Simulation summary

With r2SCAN+D3(BJ)-ATM, we obtain for Cu substituting for Zn (site 6 of 6) in CdZn3S2Te2 (Cm) (1 in 12) a substitution energy E$_{sub}$ of 1.17 eV. Calculations on the point defect Ge$_{C}$ in Zr$_4$RuAlC$_2$ (P-6m2) (site fraction 1/8) with DFT (r2SCAN) yield a substitution energy E$_{sub}$ of 2.99 eV. With DFT (LDA), we obtain for P substituting for Te in InGaSTe (P-6m2) (1 in 8) (remark: doubtful: it includes the strain energy of another functional's geometry) a substitution energy E$_{sub}$ of 0.67 eV. Calculations on the point defect P$_{Ge}$ (next to 2 Ge and 2 Sn) in SnGe (P-4m2) (site fraction 1/16) with DFT (r2SCAN) (remark: doubtful) yield a substitution energy E$_{sub}$ of 0.30 eV. Calculations on the point defect Cl$_{S}$ (site 1 of 3) in La$_3$NiInS$_7$ (P6$_3$) (site fraction 1/14) with DFT (r2SCAN) (remark: not the ground state; doubtful: the run may have ended in a false, metastable or unconverged electronic or spin state) yield a substitution energy E$_{sub}$ of 0.25 eV. With hybrid DFT (HSE06), we obtain for Li substituting for Si in TaSi2 (P3212) (1 in 18) (remark: doubtful: it includes the strain energy of another functional's geometry) a substitution energy E$_{sub}$ of 1.02 eV. Calculations on Co substituting for Fe (10-fold site) in Fe6B2Si (Immm) (1 in 24) with MACE-MPA-0 (machine-learned potential) yield a substitution energy E$_{sub}$ of -0.17 eV. With PET-OMAD-S (machine-learned potential), we obtain for Cd substituting for Zn in Pd8Zn2P (P4/mmm) (1 in 8) a substitution energy E$_{sub}$ of 0.27 eV. Calculations on Li substituting for Fe in NaFeH3 (P63/mmc) (1 in 6) with DFT (LDA) (remark: doubtful: it includes the strain energy of another functional's geometry) yield a substitution energy E$_{sub}$ of -1.39 eV. With hybrid DFT (HSE06), we obtain for the point defect As$_{Se}$ (site 1 of 2) in MgZn$_5$Se$_4$Te$_2$ (P31m) (site fraction 1/12) (remark: doubtful: it includes the strain energy of another functional's geometry) a substitution energy E$_{sub}$ of 2.65 eV. With DFT (PBEsol), we obtain for Si substituting for O in delafossite ScCuO2 (R-3m) (1 in 14) a substitution energy E$_{sub}$ of 6.85 eV. With DFT (PBEsol), we obtain for the point defect Na$_{Zr}$ in ZrMnGa$_5$ (P4/mmm) (site fraction 1/4) a substitution energy E$_{sub}$ of 2.23 eV.